{"formula": "polar orthorhombic (Pca21) Hf0.5Zr0.5O2 with Er on 6.25% of the cation sites and compensating vacancies on 1.56% of the O sites", "case": "clamped to the polar phase's (111) plane at -2% biaxial strain, in its own lowest orientation, one quasi-random Hf15Zr15Er2O63 cell", "xc": "HSE06 on r2SCAN+rVV10 geometries", "remark": "not checked against measurements; 4f levels left out", "shift of the highest occupied level from its position in the polar Pca2_1 film, using anion alignment [eV]": 0.00, "conduction band minimum relative to that of the polar Pca21 film (aligned at the anions) [eV]": 0.00}
{"formula": "amorphous indium gallium zinc oxide with an atomic ratio of In:Ga:Zn = 1:4:1", "case": "O atom (bonded to 1 In and 2 Ga; 2.55 Å from the defect) at an O vacancy holding one H (charge -1; as H on metal; the missing O was bonded to 3 Ga; nearest metals Ga at 1.7 Å, Ga at 1.7 Å, Ga at 1.7 Å, Ga at 3.5 Å and Ga at 3.7 Å)", "xc": "LAK on r2SCAN geometries", "remark": "such values missed their lab check; a learned potential made the glass; metals trap two of the electrons, and in HSE06 such forms are almost never as stable as charge +1", "nuclear quadrupole coupling constant C_Q of ¹⁷O [MHz]": 6.00}
{"formula": "H/Ge(100)-(2×1) with H-Ge-Ge-H dimers", "case": "etch step (*Ge)GeI3 → *GeI + GeI2(g) (GeI2 leaving; once the site has reacted with 2 HI), A_cell = 1.28 nm²", "xc": "r2SCAN+rVV10", "remark": "may include the relief of strain in an etched pit", "length of the new germanium–iodine bond in the reaction product [Å]": 2.63}
{"formula": "alpha-alumina", "sg": "R-3c", "case": "(F_O + C_O) complex, charge 0, spin 1/2, about C1 symmetry, nucleus: Al with 5 O at 1.88 to 2.06 Å and 1 C at 1.90 Å, 1.9 Å from the atom with the most spin", "xc": "r2SCAN on HSE06 geometries", "²⁷Al quadrupolar coupling constant [MHz]": -14.0, "spin-up minus spin-down electron count in the atom's Voronoi cell [electrons]": 0.019}
{"formula": "hydroxylated (0001) slab of wurtzite ZnO (bridging OH: 5.6 nm⁻²)", "case": "surface Zn atom (bonded to 4 O; 1.3 Å below the adsorbate-free surface's top heavy atom; one of 2 alike) beside the adsorbed product of the step O-SnMe3* + H2O → O-SnMe2(OH)* + CH4 (earlier: SnMe4 binds at O-H and loses Me as CH4), surface coverage 0.92 nm⁻²", "xc": "r2SCAN ΔSCF on r2SCAN+rVV10 geometries", "remark": "its lab check passed, but had no case like this; the slab has an unscreened polarization field; the slab's own field lowers the top's lines by roughly 0.2 eV against the substrate's; the product may have lower forms", "Zn 2p3/2 CLS relative to the substrate component [eV]": 0.41, "initial-state contribution to the substrate-referenced zinc 2p3/2 binding-energy shift [eV]": 0.31}
{"formula": "beta-gallium oxide", "sg": "C2/m", "case": "Se_O defect, O site of threefold coordination with two octahedrally coordinated Ga neighbors, +2 charge state, Se displaced off the site, without free-carrier scattering, defect density 1×10^20 cm^-3, orientation-averaged", "xc": "HSE06 (partly with r2SCAN force constants) + T-matrix and Boltzmann transport", "remark": "the same calculation in r2SCAN missed its lab check on dopants that give free carriers", "phonon thermal conductivity at 300 K with the defect's mass mismatch but unchanged force constants [W/m·K]": 15.3}
{"formula": "α-cristobalite SiO2(101) surface with 4.9 single silanol groups/nm²", "case": "reaction O-H* + Ge(OEt)4 → O-Ge(OEt)3* + EtOH (first ligand exchange), A_cell = 1.63 nm²", "xc": "HSE06-D3(BJ)//r2SCAN+rVV10", "remark": "r2SCAN+rVV10 missed its lab check on barriers", "barrier height ΔE‡ referenced to the adsorbed reactant state [eV]": 0.99, "ΔETS (vs. separated reactants) [eV]": -0.42}
{"formula": "surface reaction Al(CH3)3(ads) + RuF5(ads) → Al(CH3)3F(ads) + RuF4(ads) on Ru(0001)", "xc": "r2SCAN+rVV10//rev-vdW-DF2", "remark": "the same calculation in rev-vdW-DF2 missed its lab check; a lower path, on which other bonds change too, may exist; the barrier may be far too high, as the top wasn't joined to the reactant; no saddle, as the path falls straight to the products; further bonds break past the saddle", "proposed-path barrier height with the reactants adsorbed far apart as the zero of energy [eV]": 0.58}
{"formula": "zinc-blende CdTe", "sg": "F-43m", "case": "As on Te's site, net spin 1 μB at charge 0 and 0 μB at charge -1", "xc": "HSE06", "remark": "one charge is never the lowest (negative U); such energies were too low in their lab check", "Eem for electron capture at q = 0 (vertical, if radiative) [eV]": 1.16, "vertical optical ionization energy, hole to the valence band, initial charge state 0 [eV]": 0.35}
{"formula": "amorphous indium gallium zinc oxide with an atomic ratio of In:Ga:Zn = 3:1:1", "case": "O atom (bonded to 1 In, 1 Ga and 1 Zn; 3.74 Å from the defect) at an O vacancy with one H 2.7 Å away (charge -1; as H on metal; the missing O was bonded to 2 In and 1 Ga; the metals nearest to the vacant site are In at 1.5 Å, Ga at 1.7 Å, In at 2.9 Å, Zn at 3.2 Å and In at 3.3 Å)", "xc": "LAK on r2SCAN geometries", "remark": "such values missed their lab check; a learned potential made the glass; metals trap two of the electrons, and in HSE06 such forms are almost never as stable as charge +1; includes a lasting rearrangement of the glass", "nuclear quadrupole coupling constant C_Q of ¹⁷O [MHz]": 4.89}
{"formula": "amorphous indium gallium zinc oxide with an atomic ratio of In:Ga:Zn = 2:1:2", "case": "O atom (bonded to 2 In and 1 Ga; 3.44 Å from the defect) at interstitial H (charge -1; as a hydroxyl; nearest metals Ga at 2.3 Å, Ga at 2.5 Å, Ga at 2.6 Å, Zn at 2.6 Å and In at 2.6 Å)", "xc": "r²SCAN", "remark": "such values missed their lab check; a learned potential made the glass; metals trap two of the electrons, and in HSE06 such forms are almost never as stable as charge +1; includes a lasting rearrangement of the glass", "nuclear quadrupole coupling constant C_Q of ¹⁷O [MHz]": 4.91, "EFG asymmetry parameter η": 0.36}
{"formula": "H/Si(100)-(2×1) at 1 ML coverage (one H on each dimerized Si)", "case": "band of the O-C stretch of CH3 bonded to O (mixed with the C-C stretch of CH2 bonded to C and Si; 3 modes per cell) at the reacting site after the step Si-H* + Si(nPr)(OMe)3 → Si-Si(nPr)(OMe)2* + MeOH, 1.2 nm² per periodic cell", "xc": "r2SCAN+rVV10", "remark": "the product may have lower forms", "intensity-weighted band centre (harmonic) [1/cm]": 1087, "harmonic wavenumber with deuterium substituted for hydrogen [1/cm]": 1039}
{"formula": "indium gallium oxide (amorphous, 1 In per 1 Ga)", "case": "O atom (of those within 4 Å) whose 1s level changes most at an O vacancy (charge 0)", "xc": "r2SCAN with half a core hole", "remark": "such values missed their lab check; a learned potential made the glass; some sites may ionize in a larger cell; some sites aren't minima in HSE06; some sites include a lasting rearrangement of the glass", "site-averaged O K-edge XANES onset energy (32 sites, 0.25 Mb cross-section criterion, 1 eV broadening, energy scale aligned with the measured ZnO peak) [eV]": 531.59, "photon energy at which the O K-edge absorption cross-section rises to 0.25 Mb (lowest of 32 sites, 1 eV broadening, calibrated on the experimental ZnO peak) [eV]": 530.53, "32-site maximum of the O K-shell photoabsorption threshold Eth (0.25 Mb crossing, 1 eV smearing, calibrated to the experimental ZnO peak position) [eV]": 533.45, "O K-edge NEXAFS onset scatter (1σ, N = 32 sites) [eV]": 0.70, "photon energy at which the O K-edge absorption cross-section rises to 0.25 Mb (mean of the 5 sites where the absorber is bonded to 3 Ga, 1 eV broadening, calibrated on the experimental ZnO peak) [eV]": 532.80, "onset energy of oxygen K-shell absorption (0.25 Mb crossing, 1 eV spectral broadening, calibrated with the measured ZnO peak, average of the 11 atoms with bonds to 2 In and 1 Ga) [eV]": 531.16}
{"formula": "rhombohedral LaAlO3", "sg": "R-3c", "case": "Mg on Al's site next to a vacancy of Al, in its lowest form at each charge", "xc": "HSE06", "remark": "rough, as the host's stress is far from linear; the pair may not be bound; not checked against measurements", "pressure coefficient of ε(-2/-4) − EV [meV/GPa]": 15, "pressure derivative of the (-2/-4) level depth below the conduction-band minimum [meV/GPa]": -24}
{"formula": "Si loss from SiOCH(CH3)2* to give CH3CH(CH3)O* and Si* on Si/Ti-terminated Ti5Si3(0001)", "xc": "rev-vdW-DF2", "remark": "this method missed its lab check; the program warned about an electronic state", "forward activation barrier from the adsorbed reactant [eV]": 0.32}
{"formula": "gas-phase ion-pair formation e⁻ + NbCl4(NEtMe) → NbCl4⁻ + NEtMe⁺ (rearranged) + e⁻", "xc": "B2GP-PLYP-D3(BJ)//ωB97X-D3(BJ)", "remark": "not checked against measurements", "thermochemical threshold Eth(0 K) [eV]": 5.44}